Simulation summary

crystal	system	theory	remark	result
decomposition of surface-bound BHOC(CH₃)(CHC(CH₃)(O)) to adsorbed acetylacetonate and adsorbed BH on molybdenum (321)	acac: acetylacetonate	harmonic transition-state theory on RPBE//rev-vdW-DF2	-	log10 k_fwd (s⁻¹) at 200 °C 8.4; log10 k_fwd (s⁻¹) at 300 °C 9.2; log10 k_fwd (s⁻¹) at 400 °C 9.8; base-10 logarithm of the per-site reverse rate constant in s⁻¹ at 300 °C and unit coverages 7.3
reaction Ru(acac)2(CO)2* + H* → Ru(acac)(CO)2* + Hacac* on Ru(10-15)	Hacac: acetylacetone (enol), acac: acetylacetonate	harmonic transition-state theory on r2SCAN+rVV10//rev-vdW-DF2	the same calculation in rev-vdW-DF2 missed its lab check on barriers; a lower path, on which other bonds change too, may exist; only an estimate, as no saddle converged	200 °C forward rate constant per site at unit coverages, log10(k/s⁻¹) 7.9; 300 °C forward rate constant per site at unit coverages, log10(k/s⁻¹) 9.0; 400 °C forward rate constant per site at unit coverages, log10(k/s⁻¹) 9.9; base-10 logarithm of the per-site reverse rate constant in s⁻¹ at 300 °C and unit coverages -10.6
CH₃CHCH₂(ads) → CH₃CHCH(ads) + H(ads) on the W(110) surface	-	harmonic transition-state theory on rev-vdW-DF2	this method missed its lab check on barriers	log10 k_fwd (s⁻¹) at 200 °C 11.3; log10 k_fwd (s⁻¹) at 300 °C 11.7; log10 k_fwd (s⁻¹) at 400 °C 12.0; base-10 logarithm of the per-site reverse rate constant in s⁻¹ at 300 °C and unit coverages 4.8; log10 of the reactive sticking coefficient at 300 °C 0.0
dissociation step AlH₃(N(CH₃)₃)(ad) → AlH₃(ad) + N(CH₃)₃(ad) on the Co(0001) slab	-	harmonic transition-state theory on rev-vdW-DF2	this method missed its lab check on barriers; it probably has a faster way to split; no saddle, and the path may rise further	log10 k_fwd (s⁻¹) at 200 °C -2.1; log10 k_fwd (s⁻¹) at 300 °C 0.7; log10 k_fwd (s⁻¹) at 400 °C 2.6; base-10 logarithm of the per-site reverse rate constant in s⁻¹ at 300 °C and unit coverages 7.7; log10 of the reactive sticking coefficient at 300 °C 0.0
the reaction Rh(cod)(Cp)* → Rh(cyclo[CCHCHCHCH])(cod)* + H* on Rh(111) precovered with 5.1 H per nm²	1.57 nm² cell, cod: 1,5-cyclooctadiene	harmonic transition-state theory on r2SCAN+rVV10//rev-vdW-DF2	the same calculation in rev-vdW-DF2 missed its lab check on clean surfaces' barriers; the barrier may be too high, as the path starts above the reactants' lowest state; the slab's lower magnetic state isn't used; may be too fast, as any rise to the separated fragments isn't counted	log10 k_fwd (s⁻¹) at 200 °C 8.8; log10 k_fwd (s⁻¹) at 300 °C 9.5; log10 k_fwd (s⁻¹) at 400 °C 10.1
the reaction Ir(cod)(Cp)* → Ir(cod)* + (Cp)* on Ir(211)	cod: 1,5-cyclooctadiene	harmonic transition-state theory on rev-vdW-DF2	this method missed its lab check on barriers; the path may rise further; only an estimate, as no saddle converged	log10 k_fwd (s⁻¹) at 200 °C 7.0; log10 k_fwd (s⁻¹) at 300 °C 8.0; log10 k_fwd (s⁻¹) at 400 °C 8.7; base-10 logarithm of the per-site reverse rate constant in s⁻¹ at 300 °C and unit coverages -24.6; log10 of the reactive sticking coefficient at 300 °C 0.0
*CH₃CH₂CH₃ → *CH₃CH₂CH₂ + *H on NbSi₂(101̄2) (Si-terminated)	-	harmonic transition-state theory on r2SCAN+rVV10//rev-vdW-DF2	the same calculation in rev-vdW-DF2 missed its lab check on barriers	log10 k_fwd (s⁻¹) at 200 °C -0.3; log10 k_fwd (s⁻¹) at 300 °C 1.8; log10 k_fwd (s⁻¹) at 400 °C 3.2; base-10 logarithm of the per-site reverse rate constant in s⁻¹ at 300 °C and unit coverages -2.4; log10 of the reactive sticking coefficient at 300 °C -10.8
the reaction cyclo[CCHCHCHCHCH]* → CHCHCHCHCCH* on N/Ti-terminated TiN(100)	-	harmonic transition-state theory on optB88-vdW//rev-vdW-DF2	the same calculation in rev-vdW-DF2 missed its lab check on barriers	log10 k_fwd (s⁻¹) at 200 °C -14.8; log10 k_fwd (s⁻¹) at 300 °C -10.0; log10 k_fwd (s⁻¹) at 400 °C -6.5; 300 °C reverse rate constant, log10(k/s⁻¹) 6.6